Calculated properties

Compound; Space group; Case; Functional; Position of the first maximum in the first derivative of the full-core-hole Si K-edge XAS spectrum [eV]; Position of the lowest-energy peak in the silicon K-edge X-ray absorption spectrum calculated with a full 1s core hole [eV]; Absorption cross-section at the first Si K-edge peak with a full core hole [Mb]; Position of the most intense feature in the silicon K-edge spectrum calculated with a full 1s hole [eV]
F6Li2Si; P321; element: Si, hole: whole; r²SCAN, with a whole hole; 1851.1; 1851.8; 0.817; 1851.8